{"formula": "amorphous Ti₄₇N₃₃O₂₀ with one Ti atom replaced by Si", "case": "sample mean, one value per site", "xc": "DFT-r2SCAN", "remark": "not checked against measurements; a learned potential made the glass", "E_f of the substitutional defect relative to bulk Si and bulk Ti [eV]": 3.24}
{"formula": "wurtzite GaN", "sg": "P6₃mc, No. 186", "case": "vacancy–Si defect pair (V_N–Si_Ga), total magnetization (μB): 1 for q = +3, 0 for q = +2, metastable minimum for q = +2", "xc": "HSE06 + one-dimensional multiphonon theory", "remark": "one charge is never the lowest (negative U); the pair isn't bound at some charges; from an extrapolated curve; other routes probably dominate; such values missed their lab check badly, and real capture can be far faster", "σ_n(T = 300 K) for direct multiphonon capture of an electron at a defect of charge +3 [cm²]": 2.4e-21, "σ_n(T = 150 K) for direct multiphonon capture of an electron at a defect of charge +3 [cm²]": 4.7e-23, "σ_n(T = 450 K) for direct multiphonon capture of an electron at a defect of charge +3 [cm²]": 7e-20, "electron trapping coefficient at room temperature via direct multiphonon emission, trap charge state +3 prior to capture [cm³/s]": 6.3e-14, "apparent activation energy for thermally activated electron capture, from σ_n(T) near 300 K, capture at charge +3 [eV]": 0.20}
{"formula": "the aqueous conversion of [Cu(NO3)2(H2O)2]⁻ (tetrahedral, singlet, ligand bound by 2 O) to [Cu(NO3)2]⁻ (linear, singlet, ligand bound by 2 O)", "case": "balanced by liquid water; ligand, in any protonation state: nitrate", "xc": "ωB97M-V/SMD//B3LYP-D4 with no outer waters", "remark": "not checked against measurements", "standard Gibbs energy difference (products − reactants) at 25 °C [kJ/mol]": -13.1}
{"formula": "AlN(101̄0) with NH₂ and H coadsorbed one per site on all first-layer Al and N atoms respectively", "case": "band of the N-H stretch of hydrogen-bonded NH bonded to three Al (one mode per cell) at the reacting site after the step N-H* + Hf(NEtMe)4 → N-Hf(NEtMe)3* + HNEtMe, 0.9 nm² per periodic cell", "xc": "r2SCAN+rVV10", "remark": "not checked against measurements; noisy force constants; the product may have lower forms", "infrared intensity per cell for polarization perpendicular to the surface [km/mol]": 21}
{"formula": "cubic BN", "case": "H at an interstitial site (Hᵢ), neutral charge state with 1 unpaired electron", "xc": "HSE06 (partly with r2SCAN force constants) + T-matrix and Boltzmann transport", "remark": "the same calculation in r2SCAN missed its lab check; leaves out scattering by the defect's spin or reorientation; from a small supercell, whose images affect the defect strongly", "defect concentration for a 10% reduction in lattice thermal conductivity at room temperature [per cm³]": 1.3e+19, "defect concentration for a 50% reduction in lattice thermal conductivity at room temperature [per cm³]": 2.3e+20}
{"formula": "a free-standing (100) film of 2 cation layers cut from antipolar orthorhombic (Pbca) ZrO2", "case": "indexed on a 10.1 × 5.3 × 5.1 Å cell, bare", "xc": "r2SCAN+rVV10", "remark": "the same calculation in HSE06 missed its lab check; the k-mesh can miss a band edge", "IP (bulk VBM, average of both sides) [eV]": 7.29}
{"formula": "Si-terminated bare CoSi₂(111) surface (outermost trilayer Si-Co-Si)", "case": "O atom (bonded to 2 Si of the surface) of adsorbed atomic O, coverage = 0.91/nm2", "xc": "PBEsol ΔSCF on r2SCAN+rVV10 geometries", "remark": "not checked against measurements; a bond of the surface opens", "ΔBE(O 1s) vs. O bonded to 2 H in gas-phase H₂O, after adding the work function Φ of the adsorbate-free surface [eV]": -4.20}
{"formula": "rutile TiO2 with 1 Mg for Ti and 1 W for Ti in 8 formula units", "case": "lowest arrangement found, stress-free, space group P1, the ideal rutile cell's axes a ≤ b", "xc": "r2SCAN+rVV10", "remark": "not checked against measurements; the cell is polar, so this may be a frozen ferroelectric's response; undoped rutile TiO2 comes out much too soft; includes local shifts around the defects", "ionic polarization calculated from formal charges [μC/cm2]": 10.9}
{"formula": "amorphous multicomponent oxide with In, Ga and Zn cations in a mole ratio of 5:1:6", "case": "O atom (bonded to 1 In and 3 Zn; 2.92 Å from the defect) at an O vacancy holding one H (charge +1; as H on metal; the missing O was bonded to 1 In, 1 Ga and 2 Zn; nearest metals Zn at 1.9 Å, In at 2.0 Å, Ga at 2.9 Å, Zn at 3.5 Å and Zn at 3.6 Å)", "xc": "HSE06 on r2SCAN geometries", "remark": "such values missed their lab check; a learned potential made the glass; includes a lasting rearrangement of the glass; the sign means little, as η is near 1", "¹⁷O C_Q [MHz]": 0.73}
{"formula": "gaseous MoSF3", "case": "name: trifluorosulfidomolybdenum", "xc": "binary-encounter-Bethe (BEB) theory on Hartree-Fock orbitals with an ωB97M-V threshold", "remark": "not checked against measurements; Hartree-Fock's electronic state may differ from DFT's", "maximum total electron-impact ionization cross section [Å²]": 9.25, "electron energy at which the ionization cross section peaks [eV]": 98}
{"formula": "the reaction Rh(Me-amd)* → Rh(CH3NC(CH2)NCH3)* + H* on Si-terminated MnP-type RhSi(011) (axes b < a < c)", "case": "Me-amd: N,N'-dimethylacetamidinate", "xc": "rev-vdW-DF2", "remark": "this method puts whole depositions too far uphill", "surface reaction energy ΔE, each adsorbate in its own cell [eV]": 0.24}
{"formula": "LuSi", "sg": "Cmcm, No. 63", "xc": "DFT-r2SCAN", "remark": "not checked against measurements", "S_F, summed over both spins [Å⁻²]": 19.1, "⟨v_F⟩ [×10⁵ m/s]": 5.91, "density of states at the Fermi level [states/(eV atom)]": 0.416}
{"formula": "Nb on Hf's site in a stack of monoclinic HfO2(001) between Ti3AlC(001) electrodes", "case": "2.2 Å from the electrode's outer plane at interface 1, at a site bonded to 6 O, 7.5×10¹³ per cm²", "xc": "DFT-PBEsol", "remark": "one site in one model; not checked against measurements", "formation energy at the electrode's Fermi level (against bcc Nb and hcp Hf) [eV]": 2.41}
{"formula": "Ba-doped SrTiO₃ perovskite (3 Ba replacing Sr per 4 f.u.)", "case": "lowest arrangement found, (001) film at +2% biaxial strain, space group Pmm2, pseudocubic axes a ≤ b, single domain at 0 K and fixed strain", "xc": "DFT-PBEsol", "remark": "the same calculation in r2SCAN+rVV10 missed its lab check; for one orientation of the dopants; the cell is polar, so this may be a frozen ferroelectric's response; omits the quantum motion that keeps real SrTiO3 non-polar", "smallest eigenvalue of the static dielectric tensor": 25.9, "principal static dielectric constant ε_2 (ε_1 ≤ ε_2 ≤ ε_3)": 48.9, "static dielectric constant κ along the highest-permittivity principal axis": 121}
{"formula": "Si(100)-(2×1), with one H on each dimer atom", "case": "etch step (*Si)2(*SiH)SiH + Br2(g) → (*Si)2SiHBr + *SiHBr (Br2 breaking the Si-Si dimer bond), 1.18 nm² cell", "xc": "r2SCAN+rVV10", "Si-Br distance at the transition state (a bond that the reaction forms, shorter of two) [Å]": 2.71, "Si-Br distance at the transition state (a bond that the reaction forms, longer of two) [Å]": 5.03, "Br-Br distance at the transition state, a bond that the reaction breaks [Å]": 2.52, "Si-Si distance at the transition state, a bond that the reaction breaks [Å]": 2.78, "lower-bound estimate of the imaginary harmonic frequency at the transition state [1/cm]": 104}
{"formula": "In-Zn-O in the amorphous phase (In:Zn at. ratio 1:5)", "case": "In atom (bonded to 6 O at 2.12 to 2.27 Å), quenched structure 2, no defects", "xc": "LAK on r2SCAN geometries", "remark": "such values missed their lab check, which had only other elements; a learned potential made the glass", "QCC C_Q for In-115 [MHz]": 89}